DFT results

Ge, substitutional Mn atom, at the measured lattice, charge -2, spin 5/2, about Td symmetry, nucleus: Ge with 4 Ge at 2.43 to 2.46 Å, 3.99 Å from the atom with the most spin, mean of 12 alike / PBEsol on HSE06 geometries (remark: the isotropic part lacks core polarization) / ⁷³Ge Fermi contact hyperfine interaction -3.99 MHz / b(⁷³Ge) (hyperfine tensor with A∥ = a + 2b) -0.14 MHz
rutile GeO2 (P42/mnm), Ir on Ge's site, charge 0, spin 1/2, about D2h symmetry, nucleus: Ge with 6 O at 1.88 to 1.91 Å, 3.44 Å from the atom with the most spin, mean of 4 alike / r2SCAN on HSE06 geometries (remark: the isotropic part lacks core polarization) / ⁷³Ge Fermi contact hyperfine interaction 1.05 MHz / b(⁷³Ge) (hyperfine tensor with A∥ = a + 2b) -0.04 MHz